First-principles data

hydrogen interstitial close to the amorphous La2O3/amorphous SiO2 interface, amorphous La2O3 layer, 4.0 Å away from interface 1, bonded to 1 oxygen when the charge is +2 and to 2 lanthanum when it is -1 by hybrid DFT (HSE06) (remark: one site in one model; its depth differs with its charge; this method missed its lab check) => isotropic O-17 hyperfine coupling of the atom with the most spin (charge state +2) -75.3 MHz